DFT results

LDA run on MgMn6Al2GaAs3 (space group P-6m2) (remark: doubtful: it includes the strain energy of another functional's geometry) finished: enthalpy of mixing ΔH_mix from the P-6m2 end members MgMn6Ga3As3 and MgMn6Al3As3 = 0.890 meV per atom